* tetragonal Ag3Ga2AlSe6 (space group I-4, tetragonal): r2SCAN largest linear electro-optic coefficient 4.20 pm/V, max. electro-optic FOM (n³r) 79.8 pm/V, max. EO figure of merit n³r/ε_r (ε_r parallel to the field) 8.13 pm/V
* BaCaMgAs2 (space group Cmc21): r2SCAN and r2SCAN+rVV10 largest linear electro-optic coefficient 3.65 pm/V, max. electro-optic FOM (n³r) 82.4 pm/V, max. EO figure of merit n³r/ε_r (ε_r parallel to the field) 4.65 pm/V
* monoclinic Al10Si2O19 (space group Pm, monoclinic): r2SCAN largest linear electro-optic coefficient 0.86 pm/V, max. electro-optic FOM (n³r) 3.58 pm/V, max. EO figure of merit n³r/ε_r (ε_r parallel to the field) 0.60 pm/V
* Na3Ca3InP4 (space group P63mc): r2SCAN largest linear electro-optic coefficient 3.47 pm/V, max. electro-optic FOM (n³r) 55.6 pm/V, max. EO figure of merit n³r/ε_r (ε_r parallel to the field) 3.48 pm/V